Computed values

DFT-PBE run on half-Heusler HfPtGe, +2.4% [001] uniaxial strain finished: reciprocal of the direction-averaged inverse hole effective mass = 0.309 mₑ
DFT (LDA) run on ScInN2 (space group P4/nmm), 2 + 2 superlattice (remark: doubtful: the gap is so narrow that the bands may be inverted) finished: reciprocal of the direction-averaged inverse hole effective mass = 0.491 mₑ
DFT-PBE run on zincblende cadmium(II) sulfide, 4 GPa finished: reciprocal of the direction-averaged inverse hole effective mass = 0.300 mₑ [lab value: CdS (P63mc) at ambient pressure: hole mass = 0.8 m_e (density-of-states)]
WC run on marcasite-type iron diphosphide (remark: doubtful) finished: reciprocal of the direction-averaged inverse hole effective mass = 3.186 mₑ
DFT-PBE run on calcite-type ScBO3 (space group R-3c) finished: reciprocal of the direction-averaged inverse hole effective mass = 1.716 mₑ
BLYP+D3(BJ) run on hexagonal trilithium antimonide finished: reciprocal of the direction-averaged inverse hole effective mass = 0.510 mₑ
WC run on Cd2SSe (space group P-4m2), +2% uniaxial strain along [001] finished: reciprocal of the direction-averaged inverse hole effective mass = 0.184 mₑ
DFT-PBEsol run on Li4Mg3ZnAs4 (space group No. 215) finished: reciprocal of the direction-averaged inverse hole effective mass = 0.229 mₑ, Voigt–Reuss–Hill shear modulus = 38.39 GPa, Young's modulus (Voigt–Reuss–Hill average) = 92.18 GPa, largest normal-mode wavenumber at the simulation cell's Brillouin-zone center = 402.5 cm-1, mixing energy relative to LiZnAs and LiMgAs in the F-43m structure = 12.14 meV per atom, Poisson's ratio ν_H in the Hill approximation = 0.201
DFT-PBEsol run on Ca2AsCl (space group R-3m) finished: reciprocal of the direction-averaged inverse hole effective mass = 0.561 mₑ, Voigt–Reuss–Hill shear modulus = 20.77 GPa, Young's modulus (Voigt–Reuss–Hill average) = 52.19 GPa, elastic tensor component C11 = 73.11 GPa, elastic tensor component C12 = 24.68 GPa
PBEsol+D3 run on rocksalt sodium bromide (space group No. 225) finished: reciprocal of the direction-averaged inverse hole effective mass = 0.928 mₑ
DFT-r2SCAN run on ordered Ga0.5Al0.5Sb (space group No. 115) finished: reciprocal of the direction-averaged inverse hole effective mass = 0.130 mₑ
r2SCAN+D3(BJ) run on ordered Li2Te0.25S0.75 (space group No. 221) finished: reciprocal of the direction-averaged inverse hole effective mass = 0.644 mₑ